Computed values

| formula | space group | case | theory | result |
|---|---|---|---|---|
| Ge2STe | Cm | (010) surface, 4.0 Å thick film | PBE | E_vac − E_VBM 5.00 eV |
| PdNiGeSi | Pmn21 | (100) surface, 7.0 Å thick film | PBE | density of electronic states g(E) within roughly 0.2 eV on either side of the Fermi level 0.382 states/eV per atom |
| Y2Sc3InN6 | C2/m | - | PBEsol | orientationally averaged effective hole mass (harmonic average) 0.577 m_e |
| BiSbSeTe2 | P21/m | - | MACE-MPA-0+D3(BJ) (machine-learned potential) | G_VRH 17.75 GPa; Young's modulus E in the Hill approximation 45.32 GPa; Poisson's ratio (Voigt–Reuss–Hill average) 0.277 |